{"compound": "a 5-layer stack of WS2 in AbA BcB CbC BcB AbA stacking", "system": "sites lettered from the bottom, anions in capitals", "method": "optB86b-vdW", "remark": "not checked against measurements", "perpendicular separation of neighbouring atomic planes across the gap between layers 1 and 2 from the bottom [Å]": 3.067, "perpendicular separation of neighbouring atomic planes across the gap between layers 2 and 3 from the bottom [Å]": 3.074, "perpendicular separation of neighbouring atomic planes across the gap between layers 3 and 4 from the bottom [Å]": 3.074, "perpendicular separation of neighbouring atomic planes across the gap between layers 4 and 5 from the bottom [Å]": 3.067}
{"compound": "TiN(001)/a-HfO2/TiN(001) stack with 5.2 extra O atoms per nm²", "system": "Ti atom (bonded to 5 O at 1.77 to 2.49 Å and 1 N at 2.23 Å; bonded to the added O; 2.0 Å into the amorphous HfO2 from the electrode's outer plane) at interstitial O (1.5 Å into the amorphous HfO2 from the electrode's outer plane) in a stack", "method": "PBEsol ΔSCF on r²SCAN geometries", "remark": "atoms' shifts narrowly missed their lab check; one small model of the interface; the stack has a lower, rebuilt form; includes a wider rearrangement of the stack; atoms move off their sites; a final state screened by an electron from the metal, up to 1 eV under the poorly screened one", "Ti 2p3/2 BE (vs. EF, calibrated to one measured line) [eV]": 456.98, "Ti 2p core-level shift relative to the mean binding energy inside the defect-free electrode [eV]": 1.47, "Ti 2p ΔBE (initial-state part, ref. mean BE inside the electrode without the defect) [eV]": 0.73, "final-state shift ΔE_final(Ti 2p) from the defect-free electrode-interior average [eV]": 0.74}
{"compound": "gas-phase ion-pair dissociation e⁻ + SiH(NSi2H6) → Si(NSi2H6)⁺ + H⁻ + e⁻", "method": "PBE0-D3(BJ)//ωB97X-D3(BJ)", "remark": "not checked against measurements", "thermodynamic energy threshold E_thr at 0 K [eV]": 8.88}
{"compound": "a-InGaZnO4 obtained at a quenching rate of 3 K ps⁻¹", "system": "O atom (bonded to 1 In, 1 Ga and 1 Zn at 1.82 to 2.03 Å), defect-free, quenched sample 2", "method": "r²SCAN with semicore states", "remark": "such values missed their lab check; a learned potential made the glass", "¹⁷O QCC (C_Q) [MHz]": 5.41}
{"compound": "the gas-phase ion-pair formation e⁻ + As(OEt)3 → As(OEt)2⁺ + OEt⁻ + e⁻", "method": "ωB97M-V//ωB97X-D3(BJ)", "remark": "not checked against measurements", "thermodynamic energy threshold E_thr at 0 K [eV]": 8.44}
{"compound": "the sublimation Al2(OSiMe3)2Cl4(s) → Al2(OSiMe3)2Cl4(g)", "system": "molecular crystal, space group P21/c, 2 formula units per primitive cell", "method": "r²SCAN-D4//rev-vdW-DF2", "remark": "the same calculation in rev-vdW-DF2 missed its lab check on differences between like compounds", "static sublimation energy without vibrational contributions [kJ mol⁻¹]": 98.0, "enthalpy of sublimation at 298 K [kJ mol⁻¹]": 93.3, "D4 London dispersion contribution to the sublimation energy (no vibrations) [kJ mol⁻¹]": 63.4}
{"compound": "TiF4 + SiH4 → Ti(SiH3)F3 + HF (silylation, gas phase)", "method": "r²SCAN-D4//ωB97X-D3(BJ)", "remark": "not checked against measurements", "enthalpy of reaction at 298 K [kJ mol⁻¹]": 205.6}
{"compound": "aqueous cleavage of the Si-Si bond of SiH(OH)-SiH2 in the ring SiH(OH)(SiH2)4 (a cluster model of amorphous silicon) by water", "system": "3 further explicit waters, in pure water, direct path with no adduct", "method": "ωB97M-V/C-PCM//B3LYP-D4", "remark": "this method missed its lab check", "Gibbs energy change ΔG for forming the prereaction complex from the separated reactants at 25 °C [kJ mol⁻¹]": 17.4, "Gibbs energy change ΔG at 25 °C on going from the separate reactants to the first transition state (in which Si–O forms, Si–Si breaks and H is transferred) [kJ mol⁻¹]": 94.9, "ΔG(separated reactants → intermediate) at 25 °C, with the bond cleaved and a new substituent on the central atom [kJ mol⁻¹]": 72.8, "relative Gibbs energy of TS2 (2 H transfers, 25 °C, separated reactants = 0) [kJ mol⁻¹]": 74.7, "Gibbs free energy of the product complex relative to the separated reactants at 25 °C [kJ mol⁻¹]": -84.5}
{"compound": "amorphous In-Zn oxide (In:Zn = 2:1)", "system": "O atom (neighbours In at 2.11 Å (which has 4 O), In at 2.16 Å (6 O), In at 2.17 Å (5 O), In at 2.33 Å (6 O); 2.71 Å from the defect) at interstitial H (charge -1; as H on metal; nearest metals In at 1.8 Å, In at 2.1 Å, In at 2.7 Å, Zn at 3.1 Å and Zn at 3.4 Å)", "method": "LAK on r²SCAN geometries", "remark": "such values missed their lab check; a learned potential made the glass; usually not the lowest form at this charge", "¹⁷O QCC (C_Q) [MHz]": 2.01, "quadrupolar asymmetry": 0.43}
{"compound": "layered hexagonal polymorph of Al0.75Sc0.25N (kept unbuckled) containing 8.33% hafnium in its cation sublattice and 8.33% carbon in its anion sublattice", "system": "stress-free, one quasi-random Al32Sc12Hf4C4N44 cell", "method": "r²SCAN+rVV10", "unit-cell volume per cation site [Å3]": 22.21, "axial ratio": 1.264}
{"compound": "the gas-phase reaction [Pb(NMe2)2]2 → 2 Pb(NMe2)2", "method": "a collision-limit estimate on CCSD(T)//PBE0-D3(BJ)", "remark": "not checked against measurements", "common logarithm of an upper bound on the high-pressure-limit rate constant in s⁻¹ at 200 °C": 3.3, "common logarithm of an upper bound on the high-pressure-limit rate constant in s⁻¹ at 300 °C": 6.2, "common logarithm of an upper bound on the high-pressure-limit rate constant in s⁻¹ at 400 °C": 8.3}
{"compound": "hafnon (HfSiO4)", "system": "Zr_Hf", "method": "r²SCAN with HSE06 band edges", "remark": "less sure for a partly filled d or f shell; may be too deep; the host's gap may be too narrow", "acceptor ionization energy (-1/0) [eV]": 6.50, "trap depth Ec − Et (-1/0) [eV]": 0.74}
{"compound": "a-SiCN:H with 39 at.% H (modeled as Si36N22C28H54)", "system": "reaction Si-H + HCl → Si-Cl + H2 of one molecule with one Si-H bond, at one 1.5 Å bond picked for a low transition state, with the attacked Si bonded to 1 H, 2 N and 1 C, and the leaving H to 1 Si", "method": "PBE0-D3(BJ) on r²SCAN+rVV10 geometries", "remark": "the glass is a bond-switching model", "calculated Γ-point band gap of the cell before the molecule is introduced [eV]": 5.46, "calculated Γ-point band gap of the supercell in the pre-reaction complex [eV]": 5.48, "calculated HOMO–LUMO gap of the transition-state cell at Γ [eV]": 5.48, "calculated supercell band gap at Γ in the product state [eV]": 5.46}
{"compound": "NbF5⁻ + H2O⁺ ion-pair channel of gas-phase NbF5(OH2) under electron impact", "method": "ωB97M-V//ωB97X-D3(BJ)", "remark": "not checked against measurements", "thermodynamic energy threshold E_thr at 0 K [eV]": 11.32}
{"compound": "clean MgO(100) slab", "system": "reaction MgCl2* + TMEDA(g) → MgCl2(TMEDA)* (TMEDA = tetramethylethylenediamine) at a top Mg atom (originally bonded to 5 O), 1.41 nm² cell", "method": "HSE06-D3(BJ)//r²SCAN+rVV10", "remark": "not checked against measurements; a state may be metastable", "reaction energy ΔE for taking up the ligand [eV]": -1.06}
{"compound": "gas-phase reaction Ir(acac) + NH3 → IrH(acac)(NH2)", "system": "acac: acetylacetonate", "method": "PBE0-D3(BJ)//ωB97X-D3(BJ)", "remark": "the same calculation in ωB97M-V missed its lab check on transition metals' reaction enthalpies", "enthalpy of reaction at 298 K [kJ mol⁻¹]": -206.1}
{"compound": "In-Ga-Zn oxide (amorphous, 3:1:2 metal atomic ratio)", "system": "Zn atom (bonded to 5 O; 3.96 Å from the defect) at interstitial H (charge +1; as a hydroxyl; nearest metals In at 2.6 Å, In at 2.7 Å, In at 2.8 Å, Ga at 2.8 Å and In at 2.9 Å)", "method": "LAK on r²SCAN geometries", "remark": "such values missed their lab check; a learned potential made the glass", "zinc-67 quadrupolar coupling C_Q [MHz]": 10.4}
{"compound": "a free-standing (101) film of 8 cation layers cut from polar orthorhombic (Pca21) ZrO2", "system": "polar axis c, 1×2 cell, with 1 × (OH⁻ added on the positive face and H⁺ added on the negative face) per 74 Å² cell", "method": "r²SCAN+rVV10", "remark": "not checked against measurements", "cation layer 1–2 spacing (numbering from the +P face) [Å]": 1.537, "cation layer 2–3 spacing (numbering from the +P face) [Å]": 1.957, "cation layer 3–4 spacing (numbering from the +P face) [Å]": 1.824, "cation layer 4–5 spacing (numbering from the +P face) [Å]": 1.839, "cation layer 5–6 spacing (numbering from the +P face) [Å]": 1.828, "cation layer 6–7 spacing (numbering from the +P face) [Å]": 1.937}
{"compound": "Ga-substituted wurtzite AlN (16.7% cation-site substitution)", "system": "stress-free, one quasi-random Al40Ga8N48 cell, single domain", "method": "HSE06", "remark": "not checked against measurements", "stress-form piezoelectric constant (e33) [C m⁻²]": 1.36, "stress-form piezoelectric constant (e31) [C m⁻²]": -0.57, "stress-form piezoelectric constant (e15) [C m⁻²]": -0.33, "e31,f piezoelectric coefficient of a substrate-clamped film [C m⁻²]": -0.93}
{"compound": "monoclinic Hf0.5Zr0.5O2 (P21/c)", "system": "clamped to the polar phase's (001) plane at 0% biaxial strain, in its own lowest orientation, one quasi-random Hf16Zr16O64 cell", "method": "HSE06 on r²SCAN+rVV10 geometries", "remark": "not checked against measurements", "E_HOMO − E_HOMO(polar Pca2_1 film), anion-aligned [eV]": -0.06, "conduction-band-minimum shift from the polar Pca21 film's value, anion-aligned [eV]": -0.31}
{"compound": "monoclinic HfO2", "system": "Ti_i, charge -1, spin 1/2, about C1 symmetry, nucleus: Hf with 7 O at 2.10 to 2.30 Å and 1 Ti at 2.51 Å, 2.51 Å from the atom with the most spin", "method": "HSE06", "remark": "hardly checked against measurements for such a metal; the orbital term is left out, and may be large; the isotropic part lacks core polarization", "hafnium-177 hyperfine interaction tensor eigenvalue closest to zero [MHz]": 0.42, "hafnium-177 hyperfine interaction tensor eigenvalue with the middle absolute value [MHz]": -7.55, "principal component of A(¹⁷⁷Hf) with the largest absolute value [MHz]": -10.8}
{"compound": "aqueous cleavage of the Si-O bond of SiF3-OSi(CH3)3 (a cluster model of a silylated oxide or low-k film) by F⁻", "system": "3 further explicit waters, etchant at 1 mol/L, associative path", "method": "r²SCAN-D4/SMD//B3LYP-D4", "remark": "this method missed its lab check", "Gibbs free energy of the product complex relative to the separated reactants at 25 °C [kJ mol⁻¹]": -10.8}
{"compound": "bare Al(100) following fluorine adsorption, 9.4 × 10¹⁴ cm⁻² F added", "system": "1.27 nm² cell", "method": "r²SCAN+rVV10", "remark": "a rebuilt layer, which a real surface needn't reach", "⟨Q_Bader⟩ for added F bound to 2 Al, the highest of which is more than 0.6 Å above it [e]": -0.95, "mean fluorine–aluminum bond length for added fluorine that is 2-fold coordinated by aluminum and sits over 0.6 Å below at least one of those atoms [Å]": 1.810}
{"compound": "gas-phase ion-pair formation e⁻ + GaMe2(NiPr2) → GaMe(NiPr2)⁺ + CH3⁻ + e⁻", "method": "PBE0-D3(BJ)//ωB97X-D3(BJ)", "remark": "not checked against measurements", "thermodynamic energy threshold E_thr at 0 K [eV]": 8.67}